Computed values

| formula | symmetry | system | method | remark | result | lab value |
|---|---|---|---|---|---|---|
| PdNi3GeSi | P3m1 | (11-20) surface, 7.9 Å film | PET-OMat-S (machine-learned potential) | - | surface energy 1.35 J/m2 | - |
| WCo₆Mn₆Ge₅ | P6̄2m | mid pair | HSE06 | doubtful: it includes the strain energy of another functional's geometry | interaction energy of the pair (negative for attraction) 0.021 eV | - |
| MoTa₆C₇ | C2/m | - | HSE12+SOC | - | density of states within about 0.4 eV of the Fermi level 0.252 states/eV per atom | - |
| AlB2-type GdB₂ | - | - | PBEsol+U | - | net moment 2.45 μB/atom | - |
| Ga₂ZnCo₃ | P4/mmm | Fe_Co (next to 8 Ga), 1-in-12 replacement | SOGGA | - | density of states within about 0.4 eV of the Fermi level 0.765 states/eV per atom | - |
| HfO₂ | Pca2₁ | F_O (4-fold site), 1-in-16 replacement | r2SCAN+D3(BJ) | - | substitution energy 2.43 eV | - |
| Sc4Sb2AsTe | P2/m | - | SOGGA | - | density of states within about 0.4 eV of the Fermi level 0.355 states/eV per atom | - |
| InAl5P3As3 | P3m1 | neutral In-on-Al antisite (site 3 of 5), 36-atom cell | GGA-PBEsol | - | density of states within about 0.4 eV of the Fermi level 0.257 states/eV per atom | - |
| FeNiAs | P-62m | Cu substituting for Ni, 1 in 9 | r²SCAN | not the ground state; doubtful: it relaxed to a cell whose proportions differ from the given one's by over 8% | substitution energy 0.66 eV | - |
| Ru₃WTa₄ | I4/mmm | neutral V_W, 32-atom cell, chemical potentials of the pure elements | optB88-vdW | doubtful: it includes the strain energy of another functional's geometry | defect formation energy 1.48 eV | - |
| Ni₂Co₃CuS₈ | R3m | neutral Cu_Ni (6-fold site), 28-atom cell, chemical potentials of the pure elements | HSE06 | doubtful: it includes the strain energy of another functional's geometry | defect formation energy 1.72 eV | - |
| (1 0 0)-oriented NbNaK₂Se₄ surface | I4̄2m | 15.9 Å thick | r²SCAN | doubtful: the cells may differ in a second way, such as a distortion that only some of them made, so their differences needn't come from the stated change | ionization energy 5.90 eV | - |
| MnGaGe | P4/nmm | Sn substituting for Ge, 1 in 8 | BEEF-vdW | - | density of states within about 0.4 eV of the Fermi level 0.567 states/eV per atom; spin polarisation near the Fermi level 6.28 %; net spin moment of the cell 18.48 μB; largest spin moment on one atom 2.512 μB | - |
| WSi₂C₃ | - | film, in (010) orientation,, thickness: approx. 14 Å, indexing: ordered cell, substitution: Ge for outermost C | HSE06 | - | calculated band gap 0.00 eV | - |
| (112̄0)-oriented ordered Hf₀.₅Ti₁.₅CN surface | R3m | 6.1 Å thick | r²SCAN | - | mean distance to the nearest neighbour 2.018 Å; distance between the film's outermost nuclei 4.738 Å; shortest distance between two atoms 1.949 Å | - |
| In₂Cu₉Sc | C2/m | neutral V_Cu (site 3 of 3), 36-atom cell, chemical potentials of the pure elements | optB88-vdW | doubtful: it includes the strain energy of another functional's geometry | defect formation energy 0.96 eV | - |
| Al₃Cu₂RhHf₃ | P31m | neutral Al_Cu, 54-atom cell, chemical potentials of the pure elements | r²SCAN | - | defect formation energy -0.39 eV | - |
| BaCaRuAlO6 | F-43m | - | r²SCAN | not the ground state; doubtful: the cell and its end members may not have kept one structure | energy of mixing from Ba2RuAlO6 and Ca2RuAlO6 in the Fm-3m structure 24.40 meV/atom | - |
| Fe₂MgO₄ | P2/m | Ru_Fe, 1-in-8 replacement | r²SCAN | doubtful: it includes the strain energy of another functional's geometry | substitution energy 3.41 eV | - |
| A-site-ordered perovskite V₄AgCu₃O₁₂ | - | - | GGA-PBEsol | - | energy of formation -1.74 eV/atom | - |
| Al₄AgTi₃ | P2/m | neutral V_Ag, 32-atom supercell | HSEsol | - | density of states within about 0.4 eV of the Fermi level 0.542 states/eV per atom | - |
| ZnGaInO₄ | R3m | - | mBJ | - | calculated widest gap near the Fermi level 2.871 eV; calculated gap between filled and empty levels 2.871 eV | ZnGaInO4 (R-3m): band gap 3.5 eV (single crystal) |
| (112̄0)-oriented Mo₂CrCN₂ surface | P6̄m2 | 5.6 Å thick | HSE06 | - | calculated band gap 0.00 eV | - |
| SnSiTe₃ | P3̄1m | 2D slab, 1 monolayer | rVV10 | - | density of states within about 0.2 eV of the Fermi level 0.475 states/eV per atom | - |
| ordered WSSe₀.₅Te₀.₅ | P3m1 | I_Te (site 2 of 2), 1-in-6 replacement | HSE06 | - | calculated gap between filled and empty levels 0.000 eV; largest spin moment on one atom 0.261 μB | - |
| Ag5BiTe6 | C2/m | - | r²SCAN | - | volume 26.4 Å³/atom | - |
| ordered Ag₂Te₀.₅Se₂.₅ | I4/m | - | PET-OMat-S (machine-learned potential) | - | elastic constant C44 17.00 GPa; Poisson's ratio (Hill average) 0.349; longitudinal speed of sound in a polycrystal 3.481 km/s; transverse speed of sound in a polycrystal 1.674 km/s; elastic Debye temperature 198.7 K | - |
| (1 1 0)-oriented Au₂IrMg₃ surface | P4/mmm | 8.8 Å thick | GGA-PBEsol | - | surface energy 1.33 J/m2 | - |
| (1 1 0)-oriented TaCrC₂ surface | P4/mmm | 4.3 Å thick | HSE06 | doubtful | net moment 0.69 μB/atom | - |
| GaNiRuV | I4̄m2 | - | MACE-MPA-0 (machine-learned potential) | - | lowest optical phonon at the zone centre (negative if imaginary) 135.9 cm⁻¹ | - |
| AgNCO | P2₁/m | Br_O, 1-in-8 replacement | r2SCAN+D3(BJ) | - | substitution energy 0.59 eV | - |
| WNbTe₄ | Cm | 2D slab, 1 monolayer | vdW-DF2 | doubtful: it includes the strain energy of another functional's geometry | energy of formation 0.11 eV/atom | - |